DFT results

compound, symmetry, system, theory, remark, result
diamond cubic Si, Fd-3m, "Al on Si's site next to Pt on Si's site, charge 0, spin 1/2, about C1 symmetry, nucleus: Si with 3 Si at 2.34 to 2.36 Å and 1 Pt at 2.35 Å, with the most spin", DD-PBE0 on HSE06 geometries, -, net spin on the atom (in its Voronoi cell) 0.182 electrons
monoclinic HfO2, P2_1/c, "(Ti_Hf + v_O) complex, charge -2, spin 1, on the O site with 4 Hf at a mean 2.20 Å, about C1 symmetry, nucleus: Hf with 7 O at 2.08 to 2.27 Å, 3.39 Å from the atom with the most spin", r2SCAN on HSE06 geometries, -, net spin on the atom (in its Voronoi cell) 0.010 electrons
β-N4Si3, -, "(O_i + O_i) complex, charge -1, spin 1/2, about C1 symmetry, nucleus: Si with 4 N at 1.72 to 1.74 Å, 2.61 Å from the atom with the most spin", r2SCAN on HSE06 geometries, -, net spin on the atom (in its Voronoi cell) 0.023 electrons
low quartz (O2Si), -, "(B_Si + Sn_Si) complex, charge 0, spin 1/2, about C1 symmetry, nucleus: Si with 4 O at 1.61 to 1.63 Å, 3.86 Å from the atom with the most spin", PBEsol on HSE06 geometries, -, net spin on the atom (in its Voronoi cell) 0.000 electrons
α-Al2O3, -, "Fe_i, charge +3, spin 1/2, about Ci symmetry, nucleus: Fe with 6 O at 1.88 to 1.89 Å and 2 Al at 2.27 Å, part of the defect and with the most spin", r2SCAN on HSE06 geometries, -, net spin on the atom (in its Voronoi cell) 0.932 electrons
rutile (O2Ti), -, "H_i, charge 0, spin 1/2, about C1 symmetry, nucleus: Ti with 6 O at 1.88 to 2.02 Å, 2.83 Å from the atom with the most spin", HSE, -, net spin on the atom (in its Voronoi cell) 0.105 electrons; net s spin on the atom (in its PAW sphere) 0.002 electrons; net p spin on the atom (in its PAW sphere) 0.001 electrons; net d spin on the atom (in its PAW sphere) 0.105 electrons
wurtzite AlN, -, "(H_i + N_i) complex, charge -1, spin 1/2, about Cs symmetry, nucleus: Al with 4 N at 1.76 to 1.92 Å, 1.76 Å from the atom with the most spin", HSE, this charge is never the stable one, net spin on the atom (in its Voronoi cell) 0.000 electrons; net s spin on the atom (in its PAW sphere) -0.003 electrons; net p spin on the atom (in its PAW sphere) -0.002 electrons; net d spin on the atom (in its PAW sphere) 0.007 electrons
4H-CSi, P6_3mc, "v_Si, 4H polytype, charge -1, spin 3/2, on the hexagonal site of Si, about C3v symmetry, nucleus: Si with 4 C at 1.84 to 1.90 Å, 1.84 Å from the atom with the most spin, mean of 3 alike", HSE, -, net spin on the atom (in its Voronoi cell) 0.008 electrons; net s spin on the atom (in its PAW sphere) -0.003 electrons; net p spin on the atom (in its PAW sphere) -0.006 electrons; net d spin on the atom (in its PAW sphere) 0.009 electrons